Q: What does hybrid DFT (HSE06) give for F-for-O substitution in a monoclinic HfO2(010) stack with TiN(001) electrodes on both sides and 7.5 extra O per nm² (interface #1, 4.5 Å from the electrode's outermost atomic layer, in the monoclinic phase of HfO2, CN = 3 (Hf), 9.4×10¹³/cm²) (remark: one site in one model; includes a wider rearrangement of the stack; not checked against measurements)?
A: The E_f(EF,electrode) relative to molecular F2 and molecular O2 is -0.40 eV.